Simulation summary

revPBE predicts that the (11-20) facet of IrCuAl3 [P3m1] (6.3 Å film) has a density of states within about 0.2 eV of the Fermi energy of 0.452 states/eV per atom.
DFT-PBEsol gives the (100) surface of GaAl2 [C2/m] (14.1 Å film) (remark: doubtful) a density of states within about 0.2 eV of the Fermi energy of 0.368 states/eV per atom.
DFT-PBE predicts that Ni2CuAl3 [Cmmm] has a density of states within about 0.2 eV of the Fermi energy of 0.271 states/eV per atom.
revPBE predicts that the (1 1 1) facet of L12 MnNi3 (8.2 Å film) has a density of states within about 0.2 eV of the Fermi energy of 1.020 states/eV per atom, a spin polarization near the Fermi level of -36.51 % and a highest spin moment of any atom of 3.568 μB.
DFT (LDA) predicts that Ta2SSe3 [Pm] has a density of states within about 0.2 eV of the Fermi energy of 0.721 states/eV per atom.
DFT-PBE predicts that the (1 1 0) facet of NiSi [Pmmn] (8.9 Å film) has a density of states within about 0.2 eV of the Fermi energy of 0.261 states/eV per atom.
DFT-PBE predicts that an atomically thin sheet of 2H-TaS2 (5 layers) has a density of states within about 0.2 eV of the Fermi energy of 0.737 states/eV per atom.
PBE+D3(BJ) predicts that the (1 0 0) facet of CrB-type SrSi [Cmcm] (4.8 Å film) has a density of states within about 0.2 eV of the Fermi energy of 1.167 states/eV per atom.